{"formula": "orthorhombic SrRuO₃(100) deposited on zinc-blende BeTe(110)", "xc": "r2SCAN+rVV10", "remark": "this method failed a lab check: work of separation", "work per unit area to separate the interface into two free surfaces [J/m^2]": 1.83}
{"formula": "monolayer PtTe2 on RhTe2", "xc": "r2SCAN+rVV10", "unrelaxed work of adhesion [J/m^2]": 0.553, "interlayer distance [Å]": 2.94, "WF of the contact [eV]": 5.18, "VL shift on addition of the two-dimensional layer [eV]": -0.486}
{"formula": "Fm-3m ThSe(100) on R-3m Cs2O(0001)", "xc": "r2SCAN+rVV10", "remark": "this method failed a lab check: work of separation", "work per unit area to separate the interface into two free surfaces [J/m^2]": 0.322}
{"formula": "rhombohedral CaCO₃(101̄1) covered by orthorhombic Cu₂SnTe₃(121)", "xc": "r2SCAN+rVV10 with HSE06 band edges", "remark": "this method failed a lab check: a barrier's change between two metals on one substrate", "n-type barrier height [eV]": 3.39, "p-type barrier height [eV]": 3.74}
{"formula": "cubic Ge(110)/orthorhombic ScAlN₂(110) [wurtzite (10-10)] stack", "xc": "r2SCAN+rVV10 with HSE06 band edges", "valence band offset (Ge relative to ScAlN₂) [eV]": 2.43, "conduction band offset (Ge relative to ScAlN₂) [eV]": -1.11}
{"formula": "cubic KCl(110) deposited on cuprite Cu₂O(110)", "xc": "r2SCAN+rVV10", "shortest distance across the interface [Å]": 2.15}
{"formula": "zinc-blende ZnTe(111)A deposited on trigonal CaMg₂As₂(0001), coincidence cell 3", "xc": "r2SCAN+rVV10", "shortest distance across the interface [Å]": 2.60}
{"formula": "X2-Y2SiO5", "sg": "C2/c", "xc": "r²SCAN", "shear modulus of elasticity [GPa]": 63, "Young's modulus [GPa]": 155, "lab value": "shear modulus = 47 GPa (X2, ceramic), Young's modulus = 123 GPa (X2, ceramic)"}
{"formula": "tau-boride Co₂₀Al₃B₆", "xc": "r²SCAN", "enthalpy of formation [eV atom⁻¹]": -0.20}
{"formula": "CaSi on Si(110)", "xc": "r²SCAN", "energy per unit interface area [J/m^2]": 0.565}
{"formula": "cubic BaF₂(110) deposited on orthorhombic Ag₂SiO₃(011)", "xc": "r2SCAN+rVV10", "work per unit area to separate the interface into two free surfaces [J/m^2]": 1.01, "shortest distance across the interface [Å]": 2.23, "potential step due to the interface dipole [eV]": -0.809}
{"formula": "cubic Li₂S(111) deposited on cubic GaP(111)B, coincidence cell 2", "xc": "r2SCAN+rVV10", "work per unit area to separate the interface into two free surfaces [J/m^2]": 0.879, "shortest distance across the interface [Å]": 2.35, "potential step due to the interface dipole [eV]": -2.52}
{"formula": "rock-salt KF(100)/orthorhombic Bi₂GeO₅(110) stack, coincidence cell 2", "xc": "r2SCAN+rVV10 with HSE06 band edges", "valence band offset (KF relative to Bi₂GeO₅) [eV]": -2.56, "conduction band offset (KF relative to Bi₂GeO₅) [eV]": 2.31}
{"formula": "P4/nmm LaOCl(001) on Pn-3m Cu2O(110)", "xc": "r2SCAN+rVV10 with HSE06 band edges", "valence band offset (LaOCl relative to Cu₂O) [eV]": -3.89, "conduction band offset (LaOCl relative to Cu₂O) [eV]": -0.244}
{"formula": "cubic NaCl(110) deposited on zircon-type HfSiO₄(101)", "xc": "r2SCAN+rVV10", "work per unit area to separate the interface into two free surfaces [J/m^2]": 0.997, "shortest distance across the interface [Å]": 2.16, "potential step due to the interface dipole [eV]": 0.469}
{"formula": "Cd₀.₉₃₇₅Zn₀.₀₆₂₅Se/Mg₀.₇₅Zn₀.₂₅Se grown on InP(001)", "xc": "HSE06 + spin-orbit coupling", "conduction band offset (Mg0.75Zn0.25Se relative to Cd0.9375Zn0.0625Se) [eV]": 1.06, "valence band offset (Cd0.9375Zn0.0625Se relative to Mg0.75Zn0.25Se) [eV]": 0.689, "computed bandgap of Cd0.9375Zn0.0625Se [eV]": 1.36, "computed bandgap of Mg0.75Zn0.25Se [eV]": 3.11}
{"formula": "orthorhombic V₃B₄(110) deposited on trirutile ZnSb₂O₆(100)", "xc": "r2SCAN+rVV10", "remark": "this method failed a lab check: work of separation", "work per unit area to separate the interface into two free surfaces [J/m^2]": 3.24}
{"formula": "trigonal MgBr₂(0001) deposited on tetragonal K₂HgO₂(001)", "xc": "r2SCAN+rVV10", "work per unit area to separate the interface into two free surfaces [J/m^2]": 0.181, "shortest distance across the interface [Å]": 3.36, "potential step due to the interface dipole [eV]": 0.172}
{"formula": "CaHf3N4", "sg": "R-3m", "xc": "r²SCAN", "density [g/cm3]": 10.72, "energy relative to the most stable decomposition products [meV atom⁻¹]": 12, "cohesive energy per atom [eV atom⁻¹]": 6.90, "DOS at the Fermi level [per eV per atom]": 0.19}
{"formula": "fcc Pt(111) deposited on monoclinic InTaO₄(110)", "xc": "r2SCAN+rVV10", "shortest distance across the interface [Å]": 2.05, "potential step due to the interface dipole [eV]": 0.549}
{"formula": "cubic RbF(100) deposited on orthorhombic Pb₂OClF(010)", "xc": "r2SCAN+rVV10", "work per unit area to separate the interface into two free surfaces [J/m^2]": 0.138, "shortest distance across the interface [Å]": 3.25, "potential step due to the interface dipole [eV]": -0.601}
{"formula": "hexagonal GaN(101̄0)/hexagonal MoTe₂(0001) stack", "xc": "r2SCAN+rVV10 with HSE06 band edges", "valence band offset (GaN relative to MoTe₂) [eV]": -1.23, "conduction band offset (GaN relative to MoTe₂) [eV]": 0.766}
{"formula": "rhombohedral BaSnF₆(101̄0)/cubic LaAlO₃(100) stack", "xc": "r2SCAN+rVV10 with HSE06 band edges", "valence band offset (BaSnF₆ relative to LaAlO₃) [eV]": -3.56, "conduction band offset (BaSnF₆ relative to LaAlO₃) [eV]": -0.675}
{"formula": "bcc Mo(110) deposited on rhombohedral CdCl₂(0001), coincidence cell 2", "xc": "r2SCAN+rVV10", "shortest distance across the interface [Å]": 2.52, "potential step due to the interface dipole [eV]": 0.104}